We ran rSCAN on ordered In0.5Ga0.5Se in P4/mmm (remark: doubtful: it includes the strain energy of another functional's geometry) and found that its energy of mixing from InSe and GaSe in the Fm-3m structure is 13.70 meV/atom.